{"formula": "CrB-type HfAl", "sg": "Cmcm", "xc": "r²SCAN + Boltzmann transport", "remark": "this method missed its lab check", "electron mean free path at 295 K, as ρλ over the phonon-limited resistivity (along a) [nm]": 4.81, "electron mean free path at 295 K, as ρλ over the phonon-limited resistivity (along b) [nm]": 5.21, "electron mean free path at 295 K, as ρλ over the phonon-limited resistivity (along c) [nm]": 5.72, "current-weighted electron mean free path at 295 K (along a) [nm]": 5.54, "current-weighted electron mean free path at 295 K (along b) [nm]": 5.30, "current-weighted electron mean free path at 295 K (along c) [nm]": 6.10}
{"formula": "SrAu5", "sg": "P6/mmm", "xc": "RPBE + Boltzmann transport", "remark": "the same calculation in r2SCAN missed its lab check", "electron mean free path at 295 K, as ρλ over the phonon-limited resistivity (along a) [nm]": 7.11, "electron mean free path at 295 K, as ρλ over the phonon-limited resistivity (along c) [nm]": 9.61, "current-weighted electron mean free path at 295 K (along a) [nm]": 7.93, "current-weighted electron mean free path at 295 K (along c) [nm]": 9.81}